formula  symmetry  system  theory  remark  surface energy [J/m²]
Y₂Zr₃Si₄  P4₁2₁2, no. 92  (100) surface  r2SCAN+rVV10  -  1.97
SrAlGeH  P3m1, no. 156  (01-11) surface  r2SCAN+rVV10  may be polar  1.21
KGd(CO₃)F₂  Fddd, no. 70  (011) surface  DFT-r2SCAN  -  0.35
Fe13Ge2  C2/m  (20-1) surface  DFT-r2SCAN  -  2.10